Relaxed structures from a DFT study of the reaction S-H* + AlMe3 → S-AlMe2* + CH4 (first ligand exchange) on Ge(100)-(2×1), with one SH and one H on each dimer, and every SH on the same side of the row

They can include metastable forms and reference structures, such as a clean host or a free molecule. Learned potentials proposed many of the starting structures, and made any amorphous part.

A slab (AlC3Ge56H33S4), relaxed in r2SCAN+rVV10 with the first 32 atoms held:
97
Lattice="11.3135 0 0 0 11.3135 0 0 0 27.5" pbc="T T F"
H 3.677 0.849 6.008
H 9.332 0.846 6.002
H 4.809 1.98 6.006
H 10.468 1.982 6.001
H 0.847 3.673 6.001
H 6.505 3.678 6.008
H 1.982 4.81 6.002
H 7.637 4.81 6.006
H 3.674 6.501 6
H 9.333 6.506 6.008
H 4.812 7.637 6.001
H 10.465 7.64 6.005
H 0.85 9.334 6.009
H 6.503 9.33 6.001
H 1.98 10.467 6.006
H 7.641 10.466 6
Ge 2.828 0 6.938
Ge 8.485 0 6.938
Ge 0 2.828 6.938
Ge 5.657 2.828 6.938
Ge 2.828 5.657 6.938
Ge 8.485 5.657 6.938
Ge 0 8.485 6.938
Ge 5.657 8.485 6.938
Ge 1.414 1.414 8.353
Ge 7.071 1.414 8.353
Ge 4.243 4.243 8.353
Ge 9.899 4.243 8.353
Ge 1.414 7.071 8.353
Ge 7.071 7.071 8.353
Ge 4.243 9.899 8.353
Ge 9.899 9.899 8.353
Ge 11.291 0.024 9.761
Ge 8.509 2.806 9.756
Ge 2.805 2.851 9.76
Ge 0.019 5.637 9.758
Ge 5.636 5.678 9.762
Ge 2.85 8.466 9.756
Ge 8.463 8.506 9.761
Ge 5.679 11.289 9.756
Ge 4.241 1.408 11.08
Ge 7.079 4.242 11.085
Ge 9.9 7.071 11.091
Ge 1.417 9.901 11.085
Ge 9.898 1.419 11.256
Ge 1.409 4.244 11.253
Ge 4.242 7.075 11.251
Ge 7.067 9.896 11.254
Ge 5.67 2.812 12.435
Ge 0.011 8.482 12.449
Ge 8.494 5.649 12.46
Ge 2.834 11.308 12.454
Ge 8.477 0.003 12.707
Ge 11.308 2.838 12.719
Ge 2.818 5.67 12.705
Ge 5.649 8.488 12.72
Ge 1.491 1.339 13.995
Ge 6.99 1.49 14.014
Ge 4.313 4.151 13.957
Ge 9.823 4.329 14.035
Ge 7.152 6.993 14.002
Ge 1.338 7.16 14.021
Ge 9.98 9.828 13.983
Ge 4.154 9.976 14.024
Ge 3.374 2.29 15.248
Ge 6.187 5.093 15.221
Ge 5.142 0.509 15.288
Ge 7.982 3.321 15.292
Ge 10.806 6.186 15.3
Ge 9.026 7.966 15.258
Ge 2.294 9.019 15.293
Ge 0.518 10.8 15.269
H 5.487 0.158 16.74
H 8.357 2.918 16.715
H 11.194 5.839 16.741
H 2.66 8.649 16.737
S 11.253 0.221 17.299
S 2.732 2.967 17.305
H 4.38 4.916 17.306
S 5.398 5.818 17.252
S 8.424 8.798 17.255
H 8.695 5.458 17.407
H 10.475 10.462 17.563
H 6.016 2.539 17.682
H 3.73 2.333 17.948
H 8.285 7.602 17.857
C 8.617 5.174 18.464
H 9.315 4.338 18.59
C 6.278 2.76 18.723
H 7.098 2.08 18.978
Al 6.784 4.654 19.023
H 9.025 6.003 19.052
H 5.426 2.468 19.347
C 6.023 5.558 20.592
H 6.182 6.641 20.573
H 4.947 5.39 20.702
H 6.49 5.189 21.512

A slab (AlC3Ge56H33S4), relaxed in r2SCAN+rVV10 with the first 32 atoms held:
97
Lattice="11.3135 0 0 0 11.3135 0 0 0 27.5" pbc="T T F"
H 3.677 0.849 6.008
H 9.332 0.846 6.002
H 4.809 1.98 6.006
H 10.468 1.982 6.001
H 0.847 3.673 6.001
H 6.505 3.678 6.008
H 1.982 4.81 6.002
H 7.637 4.81 6.006
H 3.674 6.501 6
H 9.333 6.506 6.008
H 4.812 7.637 6.001
H 10.465 7.64 6.005
H 0.85 9.334 6.009
H 6.503 9.33 6.001
H 1.98 10.467 6.006
H 7.641 10.466 6
Ge 2.828 0 6.938
Ge 8.485 0 6.938
Ge 0 2.828 6.938
Ge 5.657 2.828 6.938
Ge 2.828 5.657 6.938
Ge 8.485 5.657 6.938
Ge 0 8.485 6.938
Ge 5.657 8.485 6.938
Ge 1.414 1.414 8.353
Ge 7.071 1.414 8.353
Ge 4.243 4.243 8.353
Ge 9.899 4.243 8.353
Ge 1.414 7.071 8.353
Ge 7.071 7.071 8.353
Ge 4.243 9.899 8.353
Ge 9.899 9.899 8.353
Ge 11.29 0.023 9.761
Ge 8.507 2.806 9.756
Ge 2.807 2.85 9.761
Ge 0.024 5.634 9.756
Ge 5.635 5.678 9.761
Ge 2.849 8.463 9.756
Ge 8.462 8.509 9.76
Ge 5.676 11.295 9.757
Ge 4.242 1.414 11.089
Ge 7.071 4.236 11.085
Ge 9.905 7.073 11.081
Ge 1.414 9.898 11.083
Ge 9.895 1.416 11.256
Ge 1.417 4.246 11.255
Ge 4.239 7.071 11.252
Ge 7.066 9.903 11.252
Ge 8.499 5.647 12.438
Ge 2.833 11.303 12.448
Ge 5.662 2.821 12.458
Ge 0.008 8.479 12.451
Ge 8.47 0.01 12.714
Ge -0.001 2.834 12.71
Ge 2.828 5.663 12.719
Ge 5.642 8.497 12.708
Ge 1.49 1.33 13.987
Ge 6.982 1.493 14.032
Ge 4.314 4.153 14.004
Ge 9.82 4.321 14.012
Ge 7.156 6.999 13.965
Ge 1.344 7.163 14.022
Ge 9.973 9.827 13.984
Ge 4.154 9.981 14.023
Ge 6.209 5.125 15.224
Ge 9.03 7.942 15.241
Ge 5.126 0.515 15.3
Ge 3.346 2.284 15.274
Ge 7.988 3.333 15.293
Ge 10.808 6.172 15.278
Ge 2.294 9.023 15.295
Ge 0.51 10.797 15.267
H 5.479 0.118 16.737
H 8.4 2.95 16.712
H 11.155 5.83 16.735
H 2.661 8.655 16.739
H 1.472 3.141 16.994
S 5.457 5.916 17.244
S 11.2 0.2 17.292
H 5.802 2.676 17.33
H 6.344 6.94 17.301
S 8.42 8.606 17.321
S 2.73 2.832 17.361
H 10.292 10.526 17.459
H 8.723 5.314 17.651
H 8.913 7.515 17.939
C 6.09 2.694 18.39
H 6.902 1.967 18.494
C 8.514 5.033 18.691
H 9.209 4.218 18.924
H 5.234 2.307 18.951
Al 6.624 4.502 18.998
H 8.8 5.876 19.33
H 4.662 5.063 20.584
C 5.74 5.246 20.584
H 5.888 6.325 20.693
H 6.138 4.787 21.496

A slab (AlC3Ge56H33S4), relaxed in r2SCAN+rVV10 with the first 32 atoms held:
97
Lattice="11.3135 0 0 0 11.3135 0 0 0 27.5" pbc="T T F"
H 3.677 0.849 6.008
H 9.332 0.846 6.002
H 4.809 1.98 6.006
H 10.468 1.982 6.001
H 0.847 3.673 6.001
H 6.505 3.678 6.008
H 1.982 4.81 6.002
H 7.637 4.81 6.006
H 3.674 6.501 6
H 9.333 6.506 6.008
H 4.812 7.637 6.001
H 10.465 7.64 6.005
H 0.85 9.334 6.009
H 6.503 9.33 6.001
H 1.98 10.467 6.006
H 7.641 10.466 6
Ge 2.828 0 6.938
Ge 8.485 0 6.938
Ge 0 2.828 6.938
Ge 5.657 2.828 6.938
Ge 2.828 5.657 6.938
Ge 8.485 5.657 6.938
Ge 0 8.485 6.938
Ge 5.657 8.485 6.938
Ge 1.414 1.414 8.353
Ge 7.071 1.414 8.353
Ge 4.243 4.243 8.353
Ge 9.899 4.243 8.353
Ge 1.414 7.071 8.353
Ge 7.071 7.071 8.353
Ge 4.243 9.899 8.353
Ge 9.899 9.899 8.353
Ge 11.295 0.018 9.755
Ge 8.505 2.809 9.761
Ge 2.809 2.851 9.757
Ge 0.02 5.637 9.761
Ge 5.636 5.679 9.758
Ge 2.853 8.46 9.761
Ge 8.46 8.506 9.758
Ge 5.674 11.295 9.761
Ge 4.241 1.419 11.093
Ge 7.066 4.246 11.092
Ge 9.889 7.069 11.088
Ge 1.416 9.897 11.085
Ge 9.901 1.408 11.243
Ge 1.426 4.249 11.249
Ge 7.06 9.889 11.25
Ge 4.252 7.069 11.258
Ge 0.001 8.476 12.443
Ge 5.656 2.835 12.463
Ge 8.476 5.658 12.466
Ge 2.835 11.305 12.451
Ge 0.012 2.825 12.684
Ge 2.838 5.664 12.721
Ge 5.646 8.489 12.734
Ge 8.475 11.305 12.69
Ge 1.493 1.342 13.985
Ge 6.994 1.474 13.99
Ge 4.313 4.161 14.042
Ge 9.837 4.299 13.977
Ge 7.146 7.002 14.049
Ge 1.351 7.165 14.004
Ge 9.965 9.819 13.98
Ge 4.146 9.975 14.031
Ge 8.013 3.299 15.244
Ge 10.83 6.134 15.234
Ge 0.487 10.817 15.239
Ge 5.157 0.505 15.271
Ge 3.378 2.254 15.269
Ge 6.242 5.066 15.269
Ge 9.077 7.91 15.259
Ge 2.255 9.046 15.274
H 5.236 8.624 16.617
H 5.533 0.179 16.719
H 8.366 2.954 16.697
H 11.157 5.783 16.694
H 2.561 8.693 16.724
H 2.541 6.078 16.958
H 2.073 3.591 17.238
S 11.154 0.192 17.27
S 2.968 2.605 17.436
S 8.643 8.3 17.449
H 10.151 10.604 17.352
S 5.916 5.292 17.535
H 7.038 6.03 17.705
C 5.074 8.703 17.7
H 9.874 7.917 17.837
H 4.382 9.538 17.852
C 2.628 6.329 18.022
H 1.831 7.049 18.239
H 6.024 9.003 18.15
Al 4.409 7.033 18.525
H 2.401 5.425 18.597
C 5.005 6.703 20.372
H 6.076 6.878 20.513
H 4.789 5.69 20.722
H 4.488 7.389 21.053

A slab (AlC3Ge56H33S4), relaxed in r2SCAN+rVV10 with the first 32 atoms held:
97
Lattice="11.3135 0 0 0 11.3135 0 0 0 27.5" pbc="T T F"
H 3.677 0.849 6.008
H 9.332 0.846 6.002
H 4.809 1.98 6.006
H 10.468 1.982 6.001
H 0.847 3.673 6.001
H 6.505 3.678 6.008
H 1.982 4.81 6.002
H 7.637 4.81 6.006
H 3.674 6.502 6
H 9.333 6.506 6.008
H 4.812 7.638 6.001
H 10.465 7.64 6.005
H 0.85 9.334 6.009
H 6.503 9.33 6.001
H 1.98 10.467 6.006
H 7.641 10.466 6
Ge 2.828 0 6.938
Ge 8.485 0 6.938
Ge 0 2.828 6.938
Ge 5.657 2.828 6.938
Ge 2.828 5.657 6.938
Ge 8.485 5.657 6.938
Ge 0 8.485 6.938
Ge 5.657 8.485 6.938
Ge 1.414 1.414 8.353
Ge 7.071 1.414 8.353
Ge 4.243 4.243 8.353
Ge 9.899 4.243 8.353
Ge 1.414 7.071 8.353
Ge 7.071 7.071 8.353
Ge 4.243 9.899 8.353
Ge 9.899 9.899 8.353
Ge 11.29 0.024 9.762
Ge 8.509 2.807 9.756
Ge 2.805 2.851 9.76
Ge 0.019 5.637 9.758
Ge 5.636 5.679 9.762
Ge 2.85 8.466 9.756
Ge 8.463 8.506 9.761
Ge 5.678 11.289 9.756
Ge 4.241 1.408 11.08
Ge 7.079 4.242 11.084
Ge 9.9 7.072 11.09
Ge 1.416 9.902 11.085
Ge 9.897 1.419 11.257
Ge 1.409 4.245 11.253
Ge 4.241 7.076 11.252
Ge 7.066 9.897 11.254
Ge 5.67 2.812 12.435
Ge 0.011 8.482 12.449
Ge 8.493 5.651 12.457
Ge 2.833 11.309 12.453
Ge 8.476 0.004 12.708
Ge 11.308 2.839 12.719
Ge 2.818 5.67 12.705
Ge 5.648 8.49 12.719
Ge 1.491 1.339 13.995
Ge 6.989 1.491 14.016
Ge 4.312 4.151 13.956
Ge 9.822 4.33 14.031
Ge 7.152 6.995 13.999
Ge 1.337 7.16 14.021
Ge 9.98 9.829 13.981
Ge 4.153 9.976 14.022
Ge 3.373 2.291 15.248
Ge 6.186 5.096 15.217
Ge 5.141 0.509 15.287
Ge 7.982 3.325 15.29
Ge 10.804 6.186 15.297
Ge 9.025 7.967 15.256
Ge 2.293 9.02 15.292
Ge 0.517 10.801 15.269
H 5.486 0.152 16.739
H 8.364 2.926 16.714
H 11.192 5.832 16.738
H 2.663 8.649 16.734
S 5.397 5.827 17.247
S 11.249 0.218 17.298
S 2.722 2.966 17.303
H 4.37 4.936 17.295
S 8.418 8.802 17.25
H 8.691 5.469 17.452
H 10.46 10.464 17.553
H 5.992 2.548 17.652
H 3.743 2.367 17.945
H 8.324 7.61 17.871
C 8.597 5.178 18.507
H 9.298 4.346 18.64
C 6.272 2.747 18.693
H 7.106 2.071 18.913
Al 6.758 4.641 19.025
H 8.988 6.007 19.108
H 5.437 2.428 19.327
H 4.865 5.365 20.639
C 5.947 5.52 20.583
H 6.12 6.6 20.597
H 6.365 5.123 21.515

A slab (Ge56H24S4), relaxed in r2SCAN+rVV10 with the first 32 atoms held:
84
Lattice="11.3135 0 0 0 11.3135 0 0 0 27.5" pbc="T T F"
H 3.677 0.849 6.008
H 9.332 0.846 6.002
H 4.809 1.98 6.006
H 10.468 1.982 6.001
H 0.847 3.673 6.001
H 6.505 3.678 6.008
H 1.982 4.81 6.002
H 7.637 4.81 6.006
H 3.674 6.502 6
H 9.333 6.506 6.008
H 4.812 7.638 6.001
H 10.465 7.64 6.005
H 0.85 9.334 6.009
H 6.503 9.33 6.001
H 1.98 10.467 6.006
H 7.641 10.466 6
Ge 2.828 0 6.938
Ge 8.485 0 6.938
Ge 0 2.828 6.938
Ge 5.657 2.828 6.938
Ge 2.828 5.657 6.938
Ge 8.485 5.657 6.938
Ge 0 8.485 6.938
Ge 5.657 8.485 6.938
Ge 1.414 1.414 8.353
Ge 7.071 1.414 8.353
Ge 4.243 4.243 8.353
Ge 9.899 4.243 8.353
Ge 1.414 7.071 8.353
Ge 7.071 7.071 8.353
Ge 4.243 9.899 8.353
Ge 9.899 9.899 8.353
Ge 11.291 0.021 9.761
Ge 8.508 2.806 9.757
Ge 2.806 2.851 9.761
Ge 0.02 5.638 9.756
Ge 5.635 5.679 9.76
Ge 2.848 8.464 9.757
Ge 8.463 8.507 9.763
Ge 5.68 11.291 9.756
Ge 4.245 1.411 11.084
Ge 7.074 4.242 11.084
Ge 9.903 7.072 11.09
Ge 1.415 9.898 11.088
Ge 9.897 1.414 11.254
Ge 1.409 4.246 11.25
Ge 4.239 7.073 11.251
Ge 7.069 9.903 11.255
Ge 5.667 2.818 12.447
Ge 8.495 5.648 12.45
Ge 0.01 8.478 12.458
Ge 2.838 11.305 12.451
Ge 8.482 0.004 12.716
Ge 11.306 2.836 12.71
Ge 2.817 5.665 12.708
Ge 5.648 8.492 12.708
Ge 1.488 1.336 13.983
Ge 6.999 1.498 14.021
Ge 4.318 4.168 13.977
Ge 9.819 4.321 14.024
Ge 7.148 6.997 13.978
Ge 1.339 7.153 14.028
Ge 9.98 9.823 13.996
Ge 4.157 9.969 14.02
Ge 3.382 2.278 15.23
Ge 6.179 5.136 15.237
Ge 5.147 0.508 15.27
Ge 7.957 3.358 15.29
Ge 10.784 6.186 15.279
Ge 9.006 7.962 15.255
Ge 2.299 9.016 15.295
Ge 0.524 10.797 15.261
H 5.484 0.171 16.73
H 8.313 3 16.74
H 11.146 5.819 16.728
H 2.67 8.652 16.739
H 2.095 3.715 17.173
S 5.558 5.916 17.249
S 11.12 0.123 17.281
S 8.429 8.687 17.292
S 2.971 2.721 17.411
H 0.881 0.907 17.513
H 7.729 7.578 17.601
H 5.001 4.756 17.655

A slab (AlC2Ge56H29S4), relaxed in r2SCAN+rVV10 with the first 32 atoms held:
92
Lattice="11.3135 0 0 0 11.3135 0 0 0 27.5" pbc="T T F"
H 3.677 0.849 6.008
H 9.332 0.846 6.002
H 4.809 1.98 6.006
H 10.468 1.982 6.001
H 0.847 3.673 6.001
H 6.505 3.678 6.008
H 1.982 4.81 6.002
H 7.637 4.81 6.006
H 3.674 6.501 6
H 9.333 6.506 6.008
H 4.812 7.637 6.001
H 10.465 7.64 6.005
H 0.85 9.334 6.009
H 6.503 9.33 6.001
H 1.98 10.467 6.006
H 7.641 10.466 6
Ge 2.828 0 6.938
Ge 8.485 0 6.938
Ge 0 2.828 6.938
Ge 5.657 2.828 6.938
Ge 2.828 5.657 6.938
Ge 8.485 5.657 6.938
Ge 0 8.485 6.938
Ge 5.657 8.485 6.938
Ge 1.414 1.414 8.353
Ge 7.071 1.414 8.353
Ge 4.243 4.243 8.353
Ge 9.899 4.243 8.353
Ge 1.414 7.071 8.353
Ge 7.071 7.071 8.353
Ge 4.243 9.899 8.353
Ge 9.899 9.899 8.353
Ge 11.293 0.02 9.762
Ge 8.506 2.808 9.757
Ge 2.806 2.853 9.762
Ge 0.023 5.631 9.753
Ge 5.633 5.678 9.762
Ge 2.853 8.463 9.756
Ge 8.464 8.508 9.761
Ge 5.674 11.294 9.757
Ge 4.242 1.417 11.09
Ge 7.069 4.24 11.088
Ge 9.902 7.063 11.077
Ge 1.419 9.895 11.086
Ge 7.066 9.904 11.25
Ge 9.899 1.417 11.251
Ge 1.412 4.246 11.256
Ge 4.24 7.073 11.256
Ge 8.489 5.654 12.445
Ge 0.021 8.457 12.441
Ge 5.667 2.817 12.458
Ge 2.832 11.31 12.456
Ge 8.477 0.009 12.706
Ge 11.301 2.839 12.714
Ge 2.821 5.664 12.719
Ge 5.654 8.491 12.71
Ge 9.953 9.781 13.948
Ge 1.494 1.352 14.002
Ge 6.994 1.491 14.031
Ge 4.32 4.165 13.989
Ge 9.812 4.331 14.014
Ge 7.168 7.012 13.984
Ge 1.324 7.134 14.042
Ge 4.172 9.986 14.014
Ge 6.175 5.16 15.241
Ge 0.527 10.735 15.173
Ge 5.139 0.519 15.295
Ge 3.367 2.3 15.27
Ge 7.95 3.371 15.279
Ge 10.769 6.173 15.306
Ge 9.002 7.975 15.306
Ge 2.331 8.995 15.28
H 5.496 0.152 16.741
H 8.324 3.004 16.727
H 11.142 5.733 16.725
H 2.694 8.692 16.738
H 10.124 0.688 16.993
S 8.229 8.727 17.228
S 2.621 2.859 17.307
S 5.414 5.795 17.251
S 11.201 11.269 17.338
H 6.492 6.554 17.547
H 0.633 7.825 17.617
H 3.733 3.537 17.654
Al 10.032 9.376 18.463
C 0.211 8.119 18.581
H 11.214 7.194 19.077
H 1.032 8.542 19.169
H 8.659 11.161 19.729
C 9.341 10.353 20.009
H 10.146 10.793 20.605
H 8.781 9.682 20.668

A slab (AlC2Ge56H29S4), relaxed in r2SCAN+rVV10 with the first 32 atoms held:
92
Lattice="11.3135 0 0 0 11.3135 0 0 0 27.5" pbc="T T F"
H 3.677 0.849 6.008
H 9.332 0.846 6.002
H 4.809 1.98 6.006
H 10.468 1.982 6.001
H 0.847 3.673 6.001
H 6.505 3.678 6.008
H 1.982 4.81 6.002
H 7.637 4.81 6.006
H 3.674 6.501 6
H 9.333 6.506 6.008
H 4.812 7.637 6.001
H 10.465 7.64 6.005
H 0.85 9.334 6.009
H 6.503 9.33 6.001
H 1.98 10.467 6.006
H 7.641 10.466 6
Ge 2.828 0 6.938
Ge 8.485 0 6.938
Ge 0 2.828 6.938
Ge 5.657 2.828 6.938
Ge 2.828 5.657 6.938
Ge 8.485 5.657 6.938
Ge 0 8.485 6.938
Ge 5.657 8.485 6.938
Ge 1.414 1.414 8.353
Ge 7.071 1.414 8.353
Ge 4.243 4.243 8.353
Ge 9.899 4.243 8.353
Ge 1.414 7.071 8.353
Ge 7.071 7.071 8.353
Ge 4.243 9.899 8.353
Ge 9.899 9.899 8.353
Ge 11.292 0.02 9.762
Ge 8.506 2.809 9.757
Ge 2.805 2.853 9.762
Ge 0.024 5.632 9.753
Ge 5.633 5.678 9.762
Ge 2.852 8.464 9.756
Ge 8.464 8.508 9.761
Ge 5.674 11.295 9.757
Ge 4.242 1.417 11.089
Ge 7.069 4.241 11.088
Ge 9.902 7.063 11.078
Ge 1.419 9.895 11.087
Ge 7.065 9.904 11.25
Ge 9.898 1.417 11.252
Ge 1.412 4.247 11.257
Ge 4.239 7.074 11.256
Ge 8.488 5.655 12.445
Ge 0.021 8.457 12.442
Ge 5.666 2.818 12.457
Ge 2.831 11.311 12.455
Ge 8.476 0.01 12.706
Ge 11.3 2.84 12.714
Ge 2.82 5.665 12.719
Ge 5.653 8.492 12.71
Ge 9.953 9.782 13.948
Ge 1.494 1.354 14.001
Ge 6.993 1.493 14.032
Ge 4.32 4.167 13.988
Ge 9.811 4.333 14.015
Ge 7.167 7.014 13.984
Ge 1.324 7.136 14.044
Ge 4.17 9.988 14.014
Ge 6.173 5.163 15.241
Ge 0.525 10.739 15.173
Ge 5.136 0.521 15.294
Ge 3.365 2.303 15.269
Ge 7.947 3.373 15.28
Ge 10.768 6.175 15.307
Ge 9.001 7.976 15.306
Ge 2.33 8.997 15.282
H 5.491 0.154 16.741
H 8.32 3.009 16.73
H 11.138 5.736 16.727
H 2.693 8.698 16.74
H 10.114 0.69 16.983
S 5.408 5.801 17.248
S 8.234 8.721 17.234
S 2.623 2.864 17.306
S 11.195 11.281 17.337
H 6.484 6.565 17.543
H 0.631 7.81 17.64
H 3.741 3.532 17.654
Al 10.035 9.386 18.465
C 0.217 8.134 18.598
H 11.221 7.225 19.124
H 1.042 8.572 19.169
H 8.694 11.206 19.713
C 9.334 10.367 20.003
H 8.725 9.71 20.631
H 10.135 10.765 20.631

A slab (AlC2Ge56H29S4), relaxed in r2SCAN+rVV10 with the first 32 atoms held:
92
Lattice="11.3135 0 0 0 11.3135 0 0 0 27.5" pbc="T T F"
H 3.677 0.849 6.008
H 9.332 0.846 6.002
H 4.809 1.98 6.006
H 10.468 1.982 6.001
H 0.847 3.673 6.001
H 6.505 3.678 6.008
H 1.982 4.81 6.002
H 7.637 4.81 6.006
H 3.674 6.501 6
H 9.333 6.506 6.008
H 4.812 7.637 6.001
H 10.465 7.64 6.005
H 0.85 9.334 6.009
H 6.503 9.33 6.001
H 1.98 10.467 6.006
H 7.641 10.466 6
Ge 2.828 0 6.938
Ge 8.485 0 6.938
Ge 0 2.828 6.938
Ge 5.657 2.828 6.938
Ge 2.828 5.657 6.938
Ge 8.485 5.657 6.938
Ge 0 8.485 6.938
Ge 5.657 8.485 6.938
Ge 1.414 1.414 8.353
Ge 7.071 1.414 8.353
Ge 4.243 4.243 8.353
Ge 9.899 4.243 8.353
Ge 1.414 7.071 8.353
Ge 7.071 7.071 8.353
Ge 4.243 9.899 8.353
Ge 9.899 9.899 8.353
Ge 11.293 0.022 9.762
Ge 2.807 2.849 9.761
Ge 8.5 2.81 9.76
Ge 0.025 5.635 9.756
Ge 5.635 5.679 9.764
Ge 2.852 8.458 9.756
Ge 8.46 8.508 9.759
Ge 5.679 11.294 9.756
Ge 4.252 1.418 11.088
Ge 7.066 4.242 11.098
Ge 9.897 7.068 11.079
Ge 1.422 9.896 11.08
Ge 9.894 1.418 11.25
Ge 1.417 4.246 11.254
Ge 4.24 7.07 11.261
Ge 7.064 9.9 11.253
Ge 0.005 8.479 12.438
Ge 2.855 11.292 12.442
Ge 5.647 2.837 12.472
Ge 8.498 5.649 12.453
Ge 8.466 0.015 12.707
Ge 11.309 2.834 12.704
Ge 2.832 5.652 12.726
Ge 5.648 8.492 12.721
Ge 1.529 1.353 13.949
Ge 6.975 1.494 14.022
Ge 4.297 4.149 14.047
Ge 9.831 4.322 14.022
Ge 7.146 6.99 13.989
Ge 1.322 7.143 14.004
Ge 9.958 9.815 13.971
Ge 4.178 9.993 14.046
Ge 0.553 10.783 15.164
Ge 5.131 0.546 15.324
Ge 3.312 2.302 15.343
Ge 7.975 3.34 15.272
Ge 6.212 5.112 15.263
Ge 10.793 6.179 15.291
Ge 9.013 7.955 15.251
Ge 2.309 8.984 15.272
H 5.578 0.156 16.737
H 8.326 2.992 16.727
H 11.165 5.825 16.737
H 2.616 8.595 16.723
S 11.184 0.383 17.175
H 4.982 6.548 17.232
S 2.496 3.032 17.25
S 8.462 8.765 17.267
S 5.914 5.599 17.44
H 3.456 10.682 17.566
H 7.805 7.649 17.653
H 10.944 10.543 17.832
Al 1.84 1.221 18.453
C 3.069 11.014 18.532
H 2.594 10.147 19.002
H 3.939 11.274 19.143
H 0.137 2.596 19.815
C 0.902 1.852 20.047
H 0.413 1.036 20.587
H 1.603 2.32 20.746

A slab (AlC2Ge56H29S4), relaxed in r2SCAN+rVV10 with the first 32 atoms held:
92
Lattice="11.3135 0 0 0 11.3135 0 0 0 27.5" pbc="T T F"
H 3.677 0.849 6.008
H 9.332 0.846 6.002
H 4.809 1.98 6.006
H 10.468 1.982 6.001
H 0.847 3.673 6.001
H 6.505 3.678 6.008
H 1.982 4.81 6.002
H 7.637 4.81 6.006
H 3.674 6.502 6
H 9.333 6.506 6.008
H 4.812 7.638 6.001
H 10.465 7.64 6.005
H 0.85 9.334 6.009
H 6.503 9.33 6.001
H 1.98 10.467 6.006
H 7.641 10.466 6
Ge 2.828 0 6.938
Ge 8.485 0 6.938
Ge 0 2.828 6.938
Ge 5.657 2.828 6.938
Ge 2.828 5.657 6.938
Ge 8.485 5.657 6.938
Ge 0 8.485 6.938
Ge 5.657 8.485 6.938
Ge 1.414 1.414 8.353
Ge 7.071 1.414 8.353
Ge 4.243 4.243 8.353
Ge 9.899 4.243 8.353
Ge 1.414 7.071 8.353
Ge 7.071 7.071 8.353
Ge 4.243 9.899 8.353
Ge 9.899 9.899 8.353
Ge 11.292 0.019 9.762
Ge 8.503 2.81 9.758
Ge 2.806 2.854 9.763
Ge 0.021 5.633 9.754
Ge 5.634 5.678 9.763
Ge 2.853 8.46 9.755
Ge 8.466 8.507 9.763
Ge 5.675 11.294 9.757
Ge 4.244 1.418 11.091
Ge 7.069 4.241 11.095
Ge 9.9 7.061 11.083
Ge 1.417 9.889 11.085
Ge 9.896 1.419 11.25
Ge 1.411 4.249 11.256
Ge 4.242 7.075 11.258
Ge 7.067 9.903 11.251
Ge 0.021 8.454 12.447
Ge 2.833 11.305 12.449
Ge 5.665 2.818 12.466
Ge 8.488 5.655 12.458
Ge 8.477 0.01 12.709
Ge 11.295 2.844 12.711
Ge 2.821 5.665 12.722
Ge 5.657 8.49 12.714
Ge 1.492 1.354 13.982
Ge 6.998 1.494 14.04
Ge 4.32 4.171 14
Ge 9.809 4.329 14.027
Ge 7.167 7.017 14.002
Ge 9.962 9.787 13.95
Ge 4.17 9.984 14.015
Ge 1.325 7.134 14.052
Ge 0.532 10.75 15.174
Ge 5.139 0.516 15.297
Ge 3.363 2.291 15.257
Ge 7.952 3.368 15.299
Ge 6.178 5.155 15.256
Ge 10.766 6.175 15.314
Ge 9.006 7.986 15.316
Ge 2.334 8.996 15.293
H 8.312 3.015 16.75
H 11.134 5.742 16.736
H 2.708 8.702 16.748
H 5.476 0.158 16.751
S 10.893 0.079 17.187
S 2.54 2.785 17.288
S 5.413 5.752 17.276
S 8.25 8.727 17.253
H 6.479 6.522 17.581
H 0.636 7.848 17.569
H 3.698 3.247 17.799
H 0.718 0.326 17.867
C 0.266 8.187 18.538
Al 10.058 9.412 18.459
H 11.305 7.286 19.097
H 1.113 8.642 19.061
H 8.692 11.137 19.799
C 9.407 10.348 20.047
H 10.221 10.81 20.613
H 8.897 9.656 20.723
